{"compound": "Co3 Ni1", "space_group": "Pm-3m", "method": "DFT-r2SCAN", "volume per atom [Å³/atom]": 10.7}
{"compound": "(100)-oriented Nb1 O5 P1 surface", "space_group": "P-4m2", "method": "DFT-r2SCAN", "specific surface energy [J m-2]": 1.36}
{"compound": "Ta2Ru3", "space_group": "C2/m", "method": "DFT-r2SCAN", "shear modulus [GPa]": 122, "elastic modulus [GPa]": 319}
{"compound": "Au2 Co1 Fe1", "space_group": "P4/mmm", "system": "compare: mixture", "method": "RPBE", "GGA-RPBE atomic volume [Å³/atom]": 15.38, "E_form (GGA-RPBE) [eV/atom]": 0.171, "RPBE max. site moment [μB]": 3.14}
{"compound": "MnRhO2(SeO3)", "space_group": "P1", "method": "r2SCAN+U+rVV10", "ρ_calc [g/cc]": 5.65, "E_compound − E_competing phases [meV/atom]": 72, "DOS at E_F [per eV per atom]": 0.18}
{"compound": "O6 Sn1 Zr2", "space_group": "P2₁/c", "method": "r2SCAN+rVV10", "ρ_calc [g/cc]": 6.18, "E_compound − E_competing phases [meV/atom]": 21, "cohesion energy [eV/atom]": 6.78}
{"compound": "As5 Sn1 Ta4", "space_group": "C2/m", "method": "r2SCAN+rVV10", "E_f [eV/atom]": -0.52}
{"compound": "In3 Li1", "space_group": "Pnma", "method": "DFT-r2SCAN", "E_f [eV/atom]": -0.16}